Crystal  Symmetry  Case  Method  Remark  Substitution energy [eV]
ordered ZnS$_{0.25}$Se$_{0.75}$  I-42m  P$_\text{Se}$ (site 2 of 2), 1 out of 12  DFT (r2SCAN)  -  2.20
MgAg2GeO4  I-4  Au substituting for Mg, 1 in 4  r²SCAN+D3(BJ)-ATM  doubtful: it includes the strain energy of another functional's geometry  7.14
Cu$_{3}$Ge  P6$_{3}$/mmc  Li$_\text{Cu}$, 1 out of 18  DFT-LDA  doubtful: it includes the strain energy of another functional's geometry  -0.64
1T-TiS$_{2}$  P-3m1  F$_\text{S}$, 1 out of 18  hybrid DFT (HSE06)  doubtful: it includes the strain energy of another functional's geometry  -2.40
Ba4Au2AsP  P2/m  Te substituting for P, 1 in 4  DFT (PBEsol)  -  -1.30
Mg2LaPd2  I4/mmm  Gd substituting for La, 1 in 5  MACE-MPA-0 (machine-learned potential)  -  0.23
NiMgSi  P4/nmm  Al$_\text{Ni}$, 1 out of 8  MS-PBEl  doubtful: it includes the strain energy of another functional's geometry  0.79
Mn2ZnC  R-3m  P substituting for C, 1 in 7  PET-OMat-S (machine-learned potential)  -  0.62
CdZnSiO4  Cm  Au substituting for Zn (3-fold site), 1 in 4  r²SCAN+D3(BJ)-ATM  -  4.58
ZrTa3Ir4Si4  Pm  Mo substituting for Ta (next to 6 Ir, 5 Si and 4 Ta), 1 in 6  MACE-MPA-0 (machine-learned potential)  -  0.73
chalcopyrite AlAgS$_{2}$  -  Ta$_\text{Ag}$, 1 out of 10  DFT (PBEsol)  -  3.44
K2CuNbS4  Fddd  Zn substituting for Cu, 1 in 4  DFT (PBEsol)  -  0.97
SrSiO$_{3}$  Pm-3m  Ca$_\text{Sr}$, 1 out of 8  PET-OMAD-S (machine-learned potential)  -  -0.28
InGa3Se3S  -  Fe substituting for Ga (next to 1 In, 1 S and 2 Se) in a sheet, 1 in 12  optPBE-vdW  doubtful: it includes the strain energy of another functional's geometry  1.62
Mn$_{2}$CuS$_{4}$  I4$_{1}$/amd  Zn$_\text{Mn}$, 1 out of 8  DFT (r2SCAN)  -  1.13
ZrSiO$_{4}$  I4$_{1}$/amd  Cd$_\text{Zr}$, 1 out of 6  DFT (r2SCAN)  -  12.39
Co$_{3}$Ti$_{2}$Ge  P6$_{3}$/mmc  As$_\text{Ge}$, 1 out of 6  DFT (PBEsol)  -  -0.31
PtLuAs  P6$_{3}$/mmc  Ni$_\text{Pt}$, 1 out of 12  DFT (r2SCAN)  -  0.55
CuNa$_{5}$O$_{2}$Te  P4/mmm  As$_\text{Te}$, 1 out of 4  hybrid DFT (HSE06)  -  2.67
Al$_{3}$Pt$_{4}$La  R-3m  Sn$_\text{Al}$ (8-fold site), 1 out of 21  optB88-vdW  doubtful: it includes the strain energy of another functional's geometry  3.07
ZrIrAs  P31m  Si substituting for As (next to 3 Ir and 6 Zr), 1 in 9  DFT (PBEsol)  -  -0.77
GaCuCl$_{2}$I$_{2}$  P1  Te$_\text{Cl}$ (site 1 of 2), 1 out of 12  hybrid DFT (HSE06)  -  2.03
Cu$_{3}$PS$_{4}$  I-42m  Si$_\text{P}$, 1 out of 4  SevenNet-0+D3(BJ) (machine-learned potential)  -  -1.35
In$_{3}$Cu$_{8}$Ag  P3m1  Ge$_\text{In}$ (next to 3 Ag, 12 Cu and 1 In), 1 out of 9  hybrid DFT (HSE06)  doubtful: it includes the strain energy of another functional's geometry  0.81